DFT results

Task: estimate the r2SCAN+rVV10//rev-vdW-DF2 result for AlClF2 adsorbed on Al/Ru-terminated RuAl(110) (remark: the same calculation in rev-vdW-DF2 missed its lab check on binding energies; some starts fell apart, so it may be short-lived; the slab's lower magnetic state isn't used).
Answer: harmonic ΔG<sub>ads</sub> at 200 °C, 10 Pa -0.98 eV, harmonic ΔG<sub>ads</sub> at 300 °C, 10 Pa -0.73 eV and harmonic ΔG<sub>ads</sub> at 400 °C, 10 Pa -0.47 eV